Simulation summary

Formula  Space group  System  Theory  Result
Ru3ZnSiGe  I4/mmm  -  BEEF-vdW  D(E) averaged from about 0.4 eV below to about 0.4 eV above EF 0.647 states/eV per atom
Ni2BiPTe2  Pm  -  optB88-vdW  D(E) averaged from about 0.4 eV below to about 0.4 eV above EF 0.483 states/eV per atom
W3S8O  Cmmm  at 2 GPa  r2SCAN+SOC  D(E) averaged from about 0.4 eV below to about 0.4 eV above EF 0.476 states/eV per atom
LaY3C8  Immm  -  vdW-DF2  D(E) averaged from about 0.4 eV below to about 0.4 eV above EF 0.297 states/eV per atom
Ta2NbMo2Rh  I4/mmm  -  r2SCAN meta-GGA  D(E) averaged from about 0.4 eV below to about 0.4 eV above EF 0.630 states/eV per atom; highest Gamma-point phonon wavenumber of the calculated cell 263.8 cm-1; energy relative to the composition-weighted average of Ta3Mo2Rh and Nb3Mo2Rh in their P4/mmm forms 0.893 meV per atom
Ti3C2Ge MAX phase  -  -1.6% biaxial strain in the (0001) plane  r2SCAN meta-GGA  D(E) averaged from about 0.4 eV below to about 0.4 eV above EF 0.307 states/eV per atom; strain energy 8.585 meV per atom; mean biaxial stress (tension positive) -7.098 GPa
TiNb2  P63/mmc  -  HISS  D(E) averaged from about 0.4 eV below to about 0.4 eV above EF 0.806 states/eV per atom; highest Gamma-point phonon wavenumber of the calculated cell 340.3 cm-1
La2Au2Zn4InGa  C222  -  SG4  D(E) averaged from about 0.4 eV below to about 0.4 eV above EF 0.618 states/eV per atom